With HSE06, we obtain for Gd_Ba in cubic perovskite BaSnO3 (doped with 12.5% gadolinium) a calculated maximum gap around the Fermi energy of 2.600 eV and a calculated HOMO-LUMO gap of 0.000 eV. As measured, BaSnO3 (cubic perovskite, Pm-3m) has a band gap of 2.99 eV (single crystal, 298 K, indirect, melt-grown, undoped, optical absorption).

With GW (G0W0 from PBEsol), we obtain for neutral S_Te (next to 4 Cd) in PbCd5S3Te3 (space group Cm) (cell size N_atoms = 36) a calculated maximum gap around the Fermi energy of 1.507 eV and a calculated HOMO-LUMO gap of 1.507 eV.

Calculations on neutral V_S (site 3 of 3) in Ba2HgS3 (space group Pnma) (cell size N_atoms = 48) with PBEsol yield a calculated maximum gap around the Fermi energy of 1.264 eV and a calculated HOMO-LUMO gap of 1.264 eV.

Calculations on K4GaBr5 (space group I4) with r2SCAN yield a calculated maximum gap around the Fermi energy of 3.831 eV and a calculated HOMO-LUMO gap of 3.831 eV.